First-principles data

Crystal & Symmetry & Method & Result \\
\hline
C₆H₁₄O₉ & C2/c & r2SCAN+rVV10 & minimum H–O interatomic distance 0.98 Å; minimum C–H interatomic distance 1.09 Å; minimum C–O interatomic distance 1.41 Å \\
Ca₂Au₃Bi & Pmm2 & r2SCAN meta-GGA & shortest Au–Au distance 2.72 Å; minimum Au–Bi interatomic distance 2.84 Å; minimum Ca–Au interatomic distance 3.14 Å \\
BiCrO₃ & P2₁/c & r2SCAN+U & minimum Cr–O interatomic distance 1.93 Å; minimum Bi–O interatomic distance 2.09 Å \\
AuP & Imma & r2SCAN meta-GGA & shortest P–P distance 2.20 Å; minimum Au–P interatomic distance 2.33 Å \\
Cu₂Te₃ & R-3m & r2SCAN+rVV10 & minimum Cu–Te interatomic distance 2.62 Å \\
Ga₁₇Al₁₂ & I-43m & r2SCAN meta-GGA & shortest Ga–Ga distance 2.72 Å; minimum Ga–Al interatomic distance 2.73 Å \\
C₂₀H₂₆MnN₄O₁₂S₂ & P-1 & r2SCAN+rVV10 & minimum Mn–O interatomic distance 2.15 Å \\
CuVCl₄ & P2/m & r2SCAN+U+rVV10 & minimum Cu–Cl interatomic distance 2.38 Å; minimum V–Cl interatomic distance 2.43 Å \\
Ti₂RhAuAl₂ & P-6m2 & r2SCAN meta-GGA & minimum Au–Al interatomic distance 2.55 Å; minimum Rh–Al interatomic distance 2.55 Å; shortest Ti–Ti distance 2.56 Å \\
Na2Cu3Ge4O12 & P-1 & r2SCAN meta-GGA & minimum Ge–O interatomic distance 1.72 Å; minimum Cu–O interatomic distance 1.92 Å; minimum Na–O interatomic distance 2.29 Å \\
Sr₂CrTaO₆ & I4/m & r2SCAN+U & minimum Cr–O interatomic distance 1.98 Å; minimum Ta–O interatomic distance 1.98 Å; minimum Sr–O interatomic distance 2.64 Å \\
LaRhIn4 & Cmcm & r2SCAN meta-GGA & minimum Rh–In interatomic distance 2.62 Å; shortest In–In distance 2.92 Å; minimum La–In interatomic distance 3.31 Å \\
Na₄OsN₃ & Cc & r2SCAN meta-GGA & minimum Os–N interatomic distance 1.78 Å; minimum Na–N interatomic distance 2.33 Å \\
Th₇Ni₃ & P6₃mc & r2SCAN meta-GGA & minimum Th–Ni interatomic distance 2.83 Å \\
TiV₂Sb & P4₂/mmc & r2SCAN meta-GGA & shortest V–V distance 2.46 Å; shortest Ti–Ti distance 2.55 Å; minimum Ti–Sb interatomic distance 2.82 Å \\
Rb₂SrNpO₄ & P2/m & r2SCAN+U & minimum Np–O interatomic distance 2.20 Å; minimum Sr–O interatomic distance 2.52 Å; minimum Rb–O interatomic distance 2.86 Å \\
LaMg₂ & P6/mmm & r2SCAN meta-GGA & shortest Mg–Mg distance 3.11 Å; shortest La–La distance 3.39 Å \\
SrNi₆P₂ & Cmmm & r2SCAN meta-GGA & minimum Ni–P interatomic distance 2.17 Å; shortest Ni–Ni distance 2.45 Å; minimum Sr–P interatomic distance 3.17 Å \\
C₁₄H₁₈O₁₂S₂Zn & P-1 & r2SCAN+rVV10 & minimum H–O interatomic distance 0.97 Å; minimum H–C interatomic distance 1.08 Å; minimum C–O interatomic distance 1.23 Å; shortest C–C distance 1.38 Å; minimum O–S interatomic distance 1.52 Å; minimum Zn–O interatomic distance 2.05 Å \\
SnTa₃S₈ & P6₃mc & r2SCAN meta-GGA & minimum Ta–S interatomic distance 2.40 Å; minimum Sn–S interatomic distance 2.64 Å \\
Pd₂CuSb & Fm-3m & r2SCAN meta-GGA & minimum Pd–Cu interatomic distance 2.73 Å; minimum Pd–Sb interatomic distance 2.73 Å \\
Sc₄PtGeO & Cmcm & r2SCAN meta-GGA & minimum Sc–O interatomic distance 2.12 Å; minimum Sc–Pt interatomic distance 2.56 Å; minimum Sc–Ge interatomic distance 2.72 Å \\
Tl₂(OH)Cl & P2₁/m & r2SCAN+rVV10 & minimum O–H interatomic distance 0.97 Å; minimum Tl–O interatomic distance 2.56 Å; minimum H–Cl interatomic distance 2.62 Å \\
RuPt₅ & C2/m & r2SCAN meta-GGA & shortest Pt–Pt distance 2.73 Å; minimum Ru–Pt interatomic distance 2.73 Å \\